First-principles data

Ge1 In1 Sb1 Se4 in R3m / DFT (LDA) (remark: doubtful: it includes the strain energy of another functional's geometry) / E_form -0.3 eV atom⁻¹